First-principles data

Crystal	Space group	Case	Method	Remark	Defect formation energy [eV]
Mo4 Nb1 P6 Ta1	No. 187	neutral Mo-site vacancy (site 1 of 2), 48-atom supercell, elemental reference states	SevenNet-l3i5 (machine-learned potential)	-	1.56
VHf3TaS10	P3m1	neutral V-on-Hf antisite (site 1 of 3), 45-atom cell, from the pure elements	rVV10	-	2.45
Rb2FeF5	P4/mmm	neutral F vacancy (2-fold site), 32-atom cell, from the pure elements	DFT (r2SCAN)	not the ground state	4.71
Ir2AuZn3	Cmmm	neutral Au-on-Ir antisite, 24-atom cell, from the pure elements	BEEF-vdW	doubtful: it includes the strain energy of another functional's geometry	0.55
Bi1 Mg1 Rb1	No. 129	neutral Rb-site vacancy, 24-atom supercell, elemental reference states	SevenNet-0 (machine-learned potential)	-	0.96
N1 O2 Sr1 Ta1	No. 6	neutral Ta-site vacancy (next to 3 N and 3 O), 30-atom supercell, elemental reference states	rSCAN	doubtful: it includes the strain energy of another functional's geometry	8.42
Al4 Co1 Ru3	No. 123	neutral Ru-site vacancy (8-fold site), 32-atom supercell, elemental reference states	DFT-PBEsol	-	1.36
Cd3 O4 Zn1	No. 65	neutral O-site vacancy (next to 5 Cd and 1 Zn), 32-atom supercell, elemental reference states	DFT (r2SCAN)	-	3.36
C1 N1 Ta2	No. 164	neutral C-site vacancy, 32-atom supercell, elemental reference states	hybrid DFT (HSE06)	doubtful: it includes the strain energy of another functional's geometry	1.60
Bi2 Na1 O6 Ta1	No. 146	neutral Ta-on-Na antisite defect, 40-atom supercell, elemental reference states	MACE-MPA-0 (machine-learned potential)	-	1.15
In3 Sc10 Te3	No. 189	neutral Sc-site vacancy (next to 3 In, 10 Sc and 2 Te), 32-atom supercell, elemental reference states	r2SCAN+rVV10	-	2.57
Cu8 Mg3 Y1	No. 1	neutral Cu-site vacancy (site 3 of 4), 36-atom supercell, elemental reference states	hybrid DFT (HSE06)	doubtful: it includes the strain energy of another functional's geometry	1.03
Ge3 Si4 Sn1	No. 35	neutral Si-site vacancy (next to 2 Ge and 2 Si), 32-atom supercell, elemental reference states	SevenNet-0 (machine-learned potential)	-	1.67
RuRhZnSn	F-43m	neutral Sn-on-Rh antisite, 32-atom cell, from the pure elements	BEEF-vdW	-	3.06
S5 Se1 Te2 Zn8	No. 156	neutral S-site vacancy (site 5 of 5), 64-atom supercell, elemental reference states	r2SCAN+D4	-	4.19
ScTaRuIr	F-43m	neutral Ru-on-Sc antisite, 32-atom cell, from the pure elements	DFT-PBEsol	-	1.62